First-principles data

| Crystal | Case | Functional | Remark | Result |
|---|---|---|---|---|
| bare TiN(100) | reaction RuCpEt(CO)2 → Ru(C5H5)Et(CO)* + CO* (RuCpEt(CO)2 = dicarbonyl(cyclopentadienyl)(ethyl)ruthenium) at a full inhibitor layer of aniline (bound by aniline → C6H6N* + ½ H2; 4.5 per nm²), less one molecule per cell,, 1.78 nm² cell | optB88-vdW//r2SCAN+rVV10 | not checked against measurements; from a constrained structure, not a true saddle | ETS relative to the separated reactants 1.12 eV; activation energy from the adsorbed state 2.12 eV; transition-state destabilization by the inhibitor (positive if raised), inhibited minus uninhibited surface at their respective best sites 1.62 eV |
| H-terminated Ru(0001) with one H atom in every fcc hollow | reaction MoF6 → MoF5* + F*, 1.01 nm² cell | optB88-vdW//r2SCAN+rVV10 | r2SCAN+rVV10 missed its lab check on barriers; the saddle may be that of another motion | ETS relative to the separated reactants 1.02 eV |
| a-SiO₂ with an OH site density of 4.1 sites/nm² | reaction O-H* + SiH2I2 → O-SiH2I* + HI at a full inhibitor layer of (dimethylamino)trimethylsilane (bound by SiMe3(NMe2) + H* → SiC3H9* + C2H7N; 2.8 per nm²), less one molecule per cell,, 1.45 nm² cell | ωB97M-V//r2SCAN+rVV10 | not checked against measurements; from a constrained structure, not a true saddle; one patch of a glass that a learned potential made; the slab has a lower form | ETS relative to the separated reactants 0.29 eV; activation energy from the adsorbed state 0.89 eV; transition-state destabilization by the inhibitor (positive if raised), inhibited minus uninhibited surface at their respective best sites 0.06 eV |
| hydroxylated hexagonal La₂O₃(0001) (10.0 OH/nm²) | reaction [C6H6N]* + Ru(EtCp)2 → EtCp* + [C6H6N]Ru(EtCp) (Ru(EtCp)2 = bis(ethylcyclopentadienyl)ruthenium) at a full inhibitor layer of aniline (bound by aniline + OH* → C6H6N* + H2O; 3.3 per nm²), 1.20 nm² cell | rev-vdW-DF2//r2SCAN+rVV10 | not checked against measurements; from a constrained structure, not a true saddle; the slab has a lower form; the surface has many forms, and lower ones may exist | ETS relative to the separated reactants 4.98 eV; activation energy from the adsorbed state 5.67 eV |
| Cu₂O(100) surface bearing 5.6 bridging OH groups per nm², representing the native oxide of copper | reaction Ru(EtCp)2 → C14H17Ru* + H* (by C-H scission, and then H2O leaves to the gas; Ru(EtCp)2 = bis(ethylcyclopentadienyl)ruthenium) at a full inhibitor layer of 3-hexyne (bound by hexyne + H* → C6H11*; 2.8 per nm²), 1.43 nm² cell | HSE06-D3(BJ)//r2SCAN+rVV10 | not checked against measurements; from a constrained structure, not a true saddle; the highest top is that of the by-product's leaving | ETS relative to the separated reactants 1.98 eV; activation energy from the adsorbed state 2.73 eV; energy of an earlier top, at which the bonds change (relative to the separated reactants) 1.52 eV |
| a-HfO₂ with an OH site density of 6.7 sites/nm² | reaction O-H* + HfCp(NMe2)3 → O-Hf(C5H5)(NMe2)2* + HNMe2 (HfCp(NMe2)3 = (cyclopentadienyl)tris(dimethylamido)hafnium) at a full inhibitor layer of trimethoxy(phenyl)silane (bound by SiPh(OMe)3 + H* → SiC8H11O2* + CH4O; 2.5 per nm²), less one molecule per cell,, 1.19 nm² cell | ωB97M-V//r2SCAN+rVV10 | not checked against measurements; a surface atom is drawn up, over an unknown barrier; an unconfirmed saddle; one patch of a glass that a learned potential made; the reference layer relaxed to a lower form; the top may be a constrained point on the way into the layer | ETS relative to the separated reactants 0.15 eV; activation energy from the adsorbed state 1.41 eV; transition-state destabilization by the inhibitor (positive if raised), inhibited minus uninhibited surface at their respective best sites 1.96 eV |
| a-Al₂O₃ with an OH site density of 7.2 sites/nm² | reaction Si2H6 → SiH2(SiH3)* + H* (with one of the surface's OH pulled off it and onto the Si, so that the unit has no bond to the surface), 1.11 nm² cell | r2SCAN+rVV10 | this method missed its lab check on barriers; a lower path may exist; one patch of a glass that a learned potential made; the saddle may be that of another motion; the slab has a lower form | ETS relative to the separated reactants 0.77 eV |
| Cu (110), bare | reaction [C5H14NSi]* + HfCl4 → Cl* + [C5H14NSi]HfCl3* at a full inhibitor layer of (dimethylamino)trimethylsilane (bound by SiMe3(NMe2) → SiC5H14N* + ½ H2; 1.9 per nm²), 1.08 nm² cell | optB88-vdW//r2SCAN+rVV10 | not checked against measurements; from a constrained structure, not a true saddle; the top may be a constrained point on the way into the layer | ETS relative to the separated reactants -0.61 eV |
| Mo (110), bare | reaction MoO2Cl2 → MoO2Cl2* (between the inhibitors) at a full inhibitor layer of hexanethiol (bound by HexSH → C6H13S* + ½ H2; 5.9 per nm²), 1.54 nm² cell | optB88-vdW//r2SCAN+rVV10 | not checked against measurements; the inhibitors move aside, over an unknown barrier; the top may be a constrained point on the way into the layer | ETS relative to the separated reactants 1.40 eV; activation energy from the adsorbed state 2.10 eV |
| W (110), bare | reaction Hf(NMe2)4 → C8H23HfN4* + H* (by C-H scission; Hf(NMe2)4 = tetrakis(dimethylamido)hafnium) at a full inhibitor layer of butylsilane (bound by SiH3(nBu) → SiC4H11* + ½ H2; 4.7 per nm²), 1.48 nm² cell | optB88-vdW//r2SCAN+rVV10 | not checked against measurements | ETS relative to the separated reactants 1.89 eV; activation energy from the adsorbed state 2.74 eV; transition-state destabilization by the inhibitor (positive if raised), inhibited minus uninhibited surface at their respective best sites 4.81 eV |
| a-Si₃N₄ slab terminated by NH₂ (4.3 nm⁻²) and NH (4.3 nm⁻²) | reaction N-H* + HfCl4 → N-HfCl3* + HCl at a full inhibitor layer of (3-aminopropyl)triethoxysilane (bound by APTES → SiC9H22NO3* + H*; 1.7 per nm²), less one molecule per cell,, 1.16 nm² cell | r2SCAN+rVV10 | not checked against measurements; an unconfirmed saddle; its edge-sharing tetrahedra may be unusually reactive; one patch of a glass that a learned potential made; the slab has a lower form | ETS relative to the separated reactants -1.61 eV; activation energy from the adsorbed state 0.75 eV; transition-state destabilization by the inhibitor (positive if raised), inhibited minus uninhibited surface at their respective best sites -0.32 eV |
| model native oxide of W: a-WO₃, 4.1 OH nm⁻² | reaction O-H* + MoO2Cl2 → O-MoO2Cl* + HCl at a full inhibitor layer of butylphosphonic acid (bound by BuPO3H2 + OH* → PC4H10O3* + H2O; 1.4 per nm²), less one molecule per cell,, 1.46 nm² cell | r2SCAN+rVV10 | not checked against measurements; a lower path may exist; from a constrained structure, not a true saddle; one patch of a glass that a learned potential made; the constraint may raise the top | ETS relative to the separated reactants -0.03 eV; activation energy from the adsorbed state 0.84 eV; transition-state destabilization by the inhibitor (positive if raised), inhibited minus uninhibited surface at their respective best sites 0.26 eV |